Formula	Space group	Case	Functional	Computed E_gap [eV]	measured
yttrium vanadate (YVO₄)	No. 141	+2% (100) biaxial strain	DD-RSH-CAM	6.05	unstrained YVO4 (I41/amd): band gap = 3.5 eV
C₁₈H₁₈Br₂N₂O₂	No. 2	P = 2 GPa	evGW@r2SCAN	5.92	-
Sn₂PtS₆	No. 12	-1% (001) biaxial strain	r2SCAN+D3(BJ)	1.56	-
AlGaN₂	No. 156	[0001] axis strained uniaxially by -1.2%	GW (G₀W₀@PBE)	4.40	-
MgHg₂Be₂Te₅	No. 119	-	AM05	0.83	-
KCs₃I₄	No. 65	-	HSE06 hybrid DFT	4.79	-
Sr₂PtCd	No. 160	-	DFT (PBEsol)	0.00	-
Ge	Ia-3	-	DFT (PBEsol)	0.00	-